Formula, Space group, measured, Theory, Remark, Result
orthorhombic NiNbTi, "Fmmm, No. 69", -, DFT-r2SCAN, -, ε1 at 633 nm -9.4; imaginary part of the dielectric constant at a wavelength of 633 nm 30
tetragonal CoLa₂CaSr, "P4/mmm, No. 123", -, DFT-r2SCAN, -, 450 nm reflectance 52 %; 550 nm reflectance 57 %; 633 nm reflectance 56 %; 650 nm reflectance 56 %
monoclinic VTi₅C₃, "C2/m, No. 12", -, DFT-r2SCAN, -, mean imaginary part of the interband dielectric function from 800 to 2500 nm 23
rhombohedral Al₁₅Mg₂Ca₂, "R3̄m, No. 166", -, DFT-r2SCAN, "metallic, and in good metals electrons carry most of the heat", B/G 2.33; longitudinal sound velocity vL 6.58 km/s; transverse sound velocity 3.44 km/s; average sound speed v_avg 3.85 km/s; Debye temperature θD 431 K; κ_min 1.1 W/mK
cubic WEuRa₂O₆, "Fm3̄m, No. 225", -, DFT-r2SCAN, -, plasma frequency 0.66 eV; rms Fermi velocity ⟨v_F²⟩^(1/2) 1.31 ×10⁵ m/s; ρ0λ product 220 ×10⁻¹⁶ Ω m²; spin polarisation of the current 100 %
EuHAt, P4/nmm, -, r2SCAN+rVV10, -, abs(m_spin) on Eu (SOC) 6.68 μB; net spin magnetisation including spin-orbit coupling 6.98 μB per formula unit
γ-CuTi-type AgTi, -, -, DFT-r2SCAN, -, 450 nm reflectance 47 %; 550 nm reflectance 63 %; 633 nm reflectance 65 %; 650 nm reflectance 65 %
tetragonal CuNi₆Cr, "P4/mmm, No. 123", -, DFT-r2SCAN, -, volume per atom 11 A^3/atom
monoclinic Cd₃KRbO₄, "Cm, No. 8", -, DFT-HSE06, -, calculated Eg (direct) 1.74 eV; calculated band gap with SOC 1.74 eV
monoclinic ZnAgPd₆, "C2/m, No. 12", -, DFT-r2SCAN, -, interband imaginary permittivity ε″ at 0.5 eV 73; interband imaginary permittivity ε″ at 0.75 eV 54; interband imaginary permittivity ε″ at 1 eV 42; interband imaginary permittivity ε″ at 1.25 eV 35; interband imaginary permittivity ε″ at 1.5 eV 29; interband imaginary permittivity ε″ at 2 eV 20
monoclinic PuSc₂Br₆, "C2/m, No. 12", -, r2SCAN+rVV10 shifted to the HSE06 gap, -, "n (λ = 589 nm, E at 48° to c) 2.23; b-axis refractive index at 589 nm 1.07; index of refraction at 26° to the a-axis for a wavelength of 589 nm 2.10"
thortveitite-type magnesium pyroarsenate, -, "density = 3.982 g/cm³ (thortveitite type, directly measured density)", DFT-r2SCAN, -, energy above the convex hull 0.0 meV per atom; E_coh 4.69 eV/atom; mass per unit volume 3.97 g/cm^3
monoclinic AlIn₂MnS₆, "C2/c, No. 15", -, DFT-r2SCAN, -, average QTAIM atomic volume of Mn 10.6 Å3; average QTAIM atomic volume of In 18.4 Å3; average QTAIM atomic volume of Al 4.7 Å3; average QTAIM atomic volume of S 26.7 Å3
rhombohedral GaInPdSr, "R3m, No. 160", -, DFT-r2SCAN, -, Ga 4s electron count per atom (filled states) 1.3; occupied Ga 4s band center relative to the Fermi level -6.33 eV; Ga 4p electron count per atom (filled states) 2.4; occupied Ga 4p band center relative to the Fermi level -2.55 eV
triclinic HgK, "P1̄, No. 2", -, DFT-r2SCAN, -, interband imaginary permittivity ε″ at 0.5 eV 56; interband imaginary permittivity ε″ at 0.75 eV 29; interband imaginary permittivity ε″ at 1 eV 17; interband imaginary permittivity ε″ at 1.25 eV 12; interband imaginary permittivity ε″ at 1.5 eV 7.4; interband imaginary permittivity ε″ at 2 eV 2.5
orthorhombic AlMo₂V, "Ama2, No. 40", -, DFT-r2SCAN, -, volume per atom 15 A^3/atom